Calculated properties

Crystal, Symmetry, Case, Theory, Remark, Result
clean Ge(100)-p(2×2) surface with asymmetric dimers, -, "surface Ge atom (bonded to 2 Ge, and to C of the adsorbate; level with the adsorbate-free surface's top heavy atom) beside reacted CH2 (inserted into a surface Ge-Ge bond), surface coverage 0.78 nm⁻²", r2SCAN+rVV10, other products may be lower, bonded Ge–Ge distance 2.50 angstrom; surface–adsorbate Ge–C bond length 2.08 angstrom
"CH₃NC(CH₃)NCH₂ on the Al/Cu-terminated η2-CuAl(001) surface, with a the longest and b the shortest cell axis", -, -, rev-vdW-DF2, this method missed its lab check on binding energies, harmonic Gibbs free energy of adsorption at 10 Pa and 200 °C -2.08 eV; harmonic Gibbs free energy of adsorption at 10 Pa and 300 °C -1.76 eV; harmonic Gibbs free energy of adsorption at 10 Pa and 400 °C -1.45 eV
AlN (aluminum nitride), -, "Pd dopant on an Al site, charge +1, spin 1, about C3v symmetry, nucleus: Al with 4 N at 1.87 to 1.91 Å, 3.02 Å from the atom with the most spin, mean of 3 alike", DD-PBE0 on HSE06 geometries, -, ²⁷Al C_Q 4.79 MHz; Voronoi spin population of the atom 0.001 electrons
O-vacancy defect near the interface of an amorphous La₂O₃ film on amorphous HfO₂, -, "d = 0.4 Å from interface 2 into a-La₂O₃, first shell 1 Hf / 3 La", HSE06, one site in one model, "net spin moment, q = +1 1 Bohr magnetons; minimum Hf-La distance across the vacancy (q = +1) 3.57 angstrom; max. Hirshfeld spin per atom (Hf, q = +1) 0.31 Bohr magnetons"
"aminated monoclinic HfO2(001), with 3.8 bridging NH2 and 3.8 bridging OH per nm², then modified (NH2 replaced by Br: 0.9 per nm²)", -, "recoil ejection of Br from the surface, 5.912 eV primary knock-on atom Br, 0.19 Å deeper than the outermost atom, 1 Br–Hf bond to the slab, directed along the normal toward vacuum, 1.06 nm² cell, 0 K, one simulation", r2SCAN molecular dynamics, -, change in potential energy ΔU at t = 14.8 fs 0.43 eV; change in potential energy ΔU at t = 28.3 fs 0.96 eV; change in potential energy ΔU at t = 43.3 fs 1.45 eV; change in potential energy ΔU at t = 58.3 fs 1.87 eV; change in potential energy ΔU at t = 76.3 fs 2.31 eV; change in potential energy ΔU at t = 92.8 fs 2.63 eV
the reaction Ir(C2H4)2(acac)* + O* → Ir(CH3C(O)CHC(CH2)O)(C2H4)2* + OH* on Ir(100), -, acac: acetylacetonate, harmonic transition-state theory on RPBE//rev-vdW-DF2, a bond is so stretched that an adsorbate may be little more than its pieces, "log10 k_b (s⁻¹ per site, unit coverages) at 300 °C -4.1"
an N vacancy with added 2 H near the interface of Si3N4 on the polar faces of GaN, -, "6.0 Å into the GaN from interface 2, the N face, (000-1), of GaN against Si3N4", HSE06, one site in one model; its depth differs with its charge; not checked against measurements, "ΔE_rxn for passivation at E_F = (E_C + E_V)/2 of GaN (molecular H₂ reservoir, negative = exothermic) 0.04 eV"
pristine GaAs(110), -, "surface Ga atom (bonded to 3 As, and to N of the adsorbate; 0.2 Å below the adsorbate-free surface's top heavy atom) beside intact adsorbed Ta(NMe2)5, surface coverage 0.74 nm⁻²", HSE06 ΔSCF on r2SCAN+rVV10 geometries, "its lab check passed, but had no case like this; its calibration, in a metal, may not carry over", binding energy E_b of the gallium 2p3/2 level with respect to the vacuum level of the surface without adsorbates (calibrated to one measured line) 1121.68 eV
O interstitial in 3:1:1 (In:Ga:Zn) amorphous In-Ga-Zn oxide, -, -, HSE06 (relaxed in HSE06), a learned potential made the glass; not checked against measurements; it may sooner change its charge at most sites; a lower hop is often missed, "standard deviation over sites of the lowest single-hop barrier (charge -2, the spare oxide ion moves on) 0.36 eV; standard deviation over sites of the lowest single-hop barrier (charge 0, the O-O bond passes to another pair of O) 0.23 eV"
elementary step SiHCl₃(ads) → SiHCl₂(ads) + Cl(ads) on Ni-terminated δ-Ni₂Si(100) (cell axes b < a < c) at Ni precoverage of 22.9 nm⁻², -, A = 1.05 nm², harmonic transition-state theory on rev-vdW-DF2, this method missed its lab check on clean surfaces' barriers; the saddle is mainly another motion than the bond's breaking, "log10 k_b (s⁻¹ per site, unit coverages) at 300 °C -9.3; log10 of the reactive sticking coefficient at 300 °C 0.0"
shorted MIM capacitor with a wurtzite AlN(0001) dielectric and Pt(111) electrodes, -, "8 cation planes thick, fcc Pt strained to fit the film, single domain, with 1/3 O added for each outermost cation at its top interface, polarized toward the top interface", r2SCAN+rVV10, not checked against measurements; an electrode reconstructed; an interface reacted, ratio of the out-of-plane polarization in the middle of the film to that of the bulk 97 %
amorphous Ga-Zn-O with Ga:Zn = 1:1, -, "O atom (bonded to 1 Ga and 3 Zn at 1.87 to 2.03 Å), pristine structure from quench run 5", LAK on r2SCAN geometries, such values missed their lab check; a learned potential made the glass, ¹⁷O C_Q -1.11 MHz
N on O's site near the interface of Al2O3 on GaN(0001), -, "1.8 Å into the amorphous Al2O3 from interface 2, the N face, (000-1), of GaN against Al2O3, at a site bonded to 3 Al, Fermi level at the VBM of GaN, against N2 molecules and O2 molecules", r²SCAN, one site in one model; not checked against measurements, formation energy (q = +1) 5.36 eV; formation energy (q = 0) 5.16 eV
Ti₅Si₃ (pentatitanium trisilicide), P6₃/mcm, "La dopant on a Ti site, lowest-energy inequivalent site, rich limits bounded by the elemental phases or spontaneous vacancy formation, competing compounds not considered", r²SCAN, not checked against measurements, dissolution energy of La from bulk La (Ti-rich) 2.52 eV; dissolution energy of La from bulk La (Si-rich) 1.21 eV
GaN (gallium nitride), -, "complex of a Mn dopant on a Ga site and a S dopant on a N site, charge +1, spin 2, about Cs symmetry, nucleus: Mn with 3 N at 1.90 to 1.97 Å and 1 S at 2.34 Å, part of the defect and with the most spin", DD-PBE0 on HSE06 geometries, -, Voronoi spin population of the atom 3.707 electrons
normal spinel magnesium aluminate, -, "Ar in an interstitial position, chemical potentials referenced to the elemental phases", HSE06, not converged with the cell's size; a lower state may be missing; not checked against measurements, "formation energy with the Fermi level at midgap 9.11 eV; q minimizing the formation energy E_f(q) at E_F = E_g/2 above the VBM 0.00 e; formation energy (charge 0, Fermi level at VBM) 9.11 eV"
the gas-phase dissociative electron attachment e⁻ + InCp3 → InCp2⁻ + Cp, -, -, B2GP-PLYP-D3(BJ)//ωB97X-D3(BJ), not checked against measurements, thermochemical onset at 0 K -0.83 eV
W (tungsten), Im3̄m, "step running along [011̄] that results from misorientation towards (111) on the (211) surface, unreconstructed monolayer-high step modeled by a (433) vicinal slab with 6.4 Å terraces, at the W site having 8 neighbors within a radius of 3.28 Å", PBEsol, -, z − z_bulk (z along the outward normal of the vicinal surface) -0.16 angstrom; mean bond-length relaxation (d − d_bulk)/d_bulk -3.1 %; mean energy of the filled d states (E_F set to zero) -2.26 eV
Ca single atom on a free-standing 1H-WS₂ monolayer with a single O-for-S substitution in the top S layer, -, -, r2SCAN+rVV10, not checked against measurements; assumes that the spin changes freely, "E_b(top→bottom) through the sheet, referenced to the landing site 7.22 eV; E_a for penetration of the sheet from below, from the landing site 6.43 eV"
sapphire (alumina), -, "vanadium dopant on an Al site, charge +1, spin 1/2, about C1 symmetry, nucleus: Al with 6 O at 1.83 to 2.00 Å, 2.83 Å from the atom with the most spin", PBEsol on HSE06 geometries, "the sign means little, as η is near 1", ²⁷Al C_Q -1.94 MHz
P substituting for Si at the Σ3 (112)[1-10] symmetric tilt grain boundary in fluorite CoSi2, -, 0.96 solute atoms per nm², LAK + Landauer transport, the same calculation in r2SCAN missed its lab check on pure metals' clean boundaries; the solute hardly binds there; the solute's site lies off the boundary plane; may not be converged, solute-induced increase in specific grain boundary resistance 0.030 fΩ m²; resistance–area product (RA) 1.83 fΩ m²; mean electron reflection probability 59.6 %; Landauer–Büttiker conductance per unit area 0.3252 ×10¹⁵ S/m²
reaction AlH3(N(CH3)3)* → AlH3* + N(CH3)3* on Al/Ni-terminated NiAl(110) precovered with 3.2 PF3 per nm², -, A = 0.94 nm², RPBE//rev-vdW-DF2, no saddle was found on the path, "barrier along the proposed path, relative to the adsorbed reactant 0.48 eV; highest energy on the proposed pathway, relative to the vapour-phase reactant -0.21 eV"
the reaction TaF5* → TaF4* + F* on Al-terminated Al3Ta(110) precovered with 3.6 CH3CH(CH2)CH3 per nm², -, 1.4 nm² cell, optB88-vdW//rev-vdW-DF2, "the same calculation in rev-vdW-DF2 missed its lab check on clean surfaces' barriers; the layer rearranges into a higher form than its reference, and a lower one may exist; an adsorbed state may be short-lived", E_a from the adsorbed reactant 0.10 eV
α-cristobalite SiO₂(101) with a single-silanol density of 4.9 nm⁻², -, "band of the Hf-O stretch of OH bonded to Hf (mixed with the bend of OH bonded to Hf; the 2nd highest in wavenumber of 3 such; one mode per cell) at the reacting site before the step Hf-O-H* + GaMe3 → Hf-O-GaMe2* + CH4 (earlier: HfCl4 binds at O-H and loses Cl as HCl, then H2O replaces the grafted group's Cl with OH, releasing HCl (three times)), simulation cell of 1.6 nm²", rev-vdW-DF2, -, d_avg of the bonds involved in the stretching mode 1.998 angstrom
unmodified titanium (0001), -, "ordered monolayer of the carboxylic acid C9H18O2 (R-COOH → RCOO* + ½ H2, R = octyl)", optB88-vdW on rev-vdW-DF2 geometries, "not checked against measurements; r2SCAN+rVV10's magnetism here may be an artefact; a small difference, which magnifies errors; at one density or more, a carboxylate has bent over, and binds through its carbon too; at one density or more, without spin, though the layer may be magnetic", "reaction energy ΔE_r per molecule inserted into the monolayer (from 3.85 to 4.49 molecules/nm², negative if downhill) -5.9 eV; reaction energy ΔE_r per molecule inserted into the monolayer (from 4.49 to 5.39 molecules/nm², negative if downhill) -3.7 eV"
rearranged form of amorphous Si3N4 with NH2 and NH, -, "one impact of a neutral 25 eV Ne atom, incident along the normal, aimed at a point 0.1 Å from the highest Si atom, on a line that passes 0.60 Å from H 0.7 Å above the top and 0.66 Å from N at the top, slab at 0 K", PBEsol molecular dynamics, "not checked against measurements; one trajectory, not a mean; a learned potential made the glass", maximum depth d_max of Ne below the topmost host atom (negative above it) 0.08 angstrom; max. target-atom recoil energy 11.16 eV
CH3 adsorbed on Al-terminated θ-CuAl2(001) precovered with 2.2 Me-amd per nm², -, "1.83 nm² cell, Me-amd: N,N'-dimethylacetamidinate", RPBE//rev-vdW-DF2, the same calculation in rev-vdW-DF2 missed its lab check on clean surfaces; the layer has a lower arrangement that the search missed, ΔE_ads (negative for stable adsorption) -1.75 eV
gas-phase dissociation Cu(nacnac)(NCMe)⁺ (rearranged) → Cu(NCMe) + nacnac⁺ (rearranged), -, "NCMe: acetonitrile, nacnac: N,N'-dimethyl-2,4-pentanediiminato", ωB97M-V//ωB97X-D3(BJ), not checked against measurements, reaction energy for dissociation at 0 K 2.45 eV
monoclinic ZrO2, P21/c, "Cl on O's site next to La on Zr's site, in its lowest form at each charge", HSE06, not checked against measurements, lowest principal elastic dipole moment at charge 0 (positive sign: defect expands the lattice) 11.7 eV; second-largest principal component of the elastic dipole tensor for charge state 0 (positive if the defect expands the lattice) 24.0 eV; largest eigenvalue of the defect force-dipole tensor at charge 0 (positive when the defect expands the lattice) 39.3 eV
the reaction cyclo[CH2CH2CH2CHCH2CH2CHCH]* → cod* + H* on Pt(111), -, "cod: 1,5-cyclooctadiene", RPBE//rev-vdW-DF2, not checked against measurements, ΔE of reaction with adsorbates at infinite separation 0.13 eV
"Si(100)-(2×1), with one I on each dimer atom", -, "etch step (*Si)2(*SiI)SiI + I(g) → Si-I-Si, with the radical bridging the two atoms whose bond has parted (I• breaking the Si-Si back bond), 1.18 nm² cell", RPBE//r2SCAN+rVV10, r2SCAN+rVV10 missed its lab check on barriers; a higher saddle may lie on the way; a lower path may exist; includes the strain of a crowded layer; its electronic state is in doubt; semilocal DFT tends to lower or remove radicals' barriers; the saddle may be that of another motion; without the halogen atom's spin-orbit coupling, energy of the TS referenced to the separated reactants 1.55 eV
surface reaction Si₃H₈* + F* ⟶ SiH₃SiH₂SiH₂* + HF* over Si-terminated NbSi₂(101̄2) with 16.3 nm⁻² of preadsorbed F, -, A = 1.53 nm², rev-vdW-DF2, "this method missed its lab check on clean surfaces' barriers; the surface itself rearranges; the layer rearranges into a lower form than its reference; it may split as it lands; the layer rearranges into a higher form than its reference, and a lower one may exist; the layer has a lower arrangement that the search missed; may include a further rebuilding of the surface", transition-state energy relative to the separately adsorbed reactants 1.97 eV